DFT results

Within r2SCAN meta-GGA, Pb₇S₃Se₃Te [R3m] (+2% biaxial strain in (0001), no Poisson relaxation) is found to have a calculated Eg of 0.71 eV.
Within r2SCAN meta-GGA, Ti₃AlN [Pm3̄m] (+1.5% isotropic strain within the (111) plane) is found to have a strain energy of 3.619 meV per atom and an average in-plane normal stress (+ tensile, − compressive) of 2.865 GPa.